Computed values

compound & space group & method & result \\
\hline
C6H20FeN14O8 & P-1 & hybrid DFT (HSE06) & calculated bandgap energy 3.07 eV \\
Co2La2Ni & C2/m & DFT (r2SCAN) & electron occupation of the 5d subshell per lanthanum atom 2.5; La 5d-band center vs. E_F (occupied states) -2.17 eV; electron occupation of the 4f subshell per lanthanum atom 0.2; La 4f-band center vs. E_F (occupied states) -1.58 eV; electron occupation of the 3d subshell per nickel atom 8.8; Ni 3d-band center vs. E_F (occupied states) -2.08 eV \\
As8NiRu3 & P2/m & DFT (r2SCAN) & optical dielectric constant (real part, 633 nm) 19; absorptive part ε_2 of the complex permittivity for 633 nm light 13 \\
Br2LuSe2 & P-1 & hybrid DFT (HSE06) & calculated minimum direct band gap 2.11 eV; calculated band gap in the presence of spin-orbit coupling 1.94 eV \\
HITeTh & R3m & r2SCAN+rVV10 shifted to the HSE06 gap & n_⊥c (λ = 589 nm) 2.93; refractive index at 589 nm for light polarized along c 2.82 \\
Al2GaNi5 & I4/mmm & DFT (r2SCAN) & average volume of nickel atoms by Bader partitioning 13.7 Å3; average volume of gallium atoms by Bader partitioning 11.7 Å3; average volume of aluminum atoms by Bader partitioning 5.4 Å3 \\
PdAg2 & C2/m & DFT (r2SCAN) & average volume of palladium atoms by Bader partitioning 16.7 Å3; average volume of silver atoms by Bader partitioning 16.2 Å3 \\
Lu3Ga5O12 & Ia-3d & DFT (r2SCAN) & electron occupation of the 5d subshell per lutetium atom 1.1; occupied Lu 5d band centre relative to the VBM -2.62 eV; electron occupation of the 4f subshell per lutetium atom 14; occupied Lu 4f band centre relative to the VBM -1.69 eV; electron occupation of the 4s subshell per gallium atom 0.5; occupied Ga 4s band centre relative to the VBM -5.26 eV \\
Cs2AcIO6 & R-3m & DFT (r2SCAN) & VB1–VB2 splitting 0.33 eV \\
K2NiF4-type CoLaO4Sr & I4mm & r2SCAN+U & rate of change of the band gap with pressure -2.3 meV/GPa; calculated bandgap volume deformation potential α_V 0.37 eV; calculated rate of change of the minimum vertical gap with the natural logarithm of volume -2.92 eV; bulk modulus of elasticity 162 GPa \\
GeP3Y4 & Pm-3m & DFT (r2SCAN) & absorptive part of the interband relative permittivity at 0.5 eV 30; absorptive part of the interband relative permittivity at 0.75 eV 20; absorptive part of the interband relative permittivity at 1 eV 9.2; absorptive part of the interband relative permittivity at 1.25 eV 8.6; absorptive part of the interband relative permittivity at 1.5 eV 8.7; absorptive part of the interband relative permittivity at 2 eV 7.7 \\
FeMgO4Sn & Imma & r2SCAN+U & m_h* along c 7.1 m₀; hole effective mass along the b axis 20 m₀ \\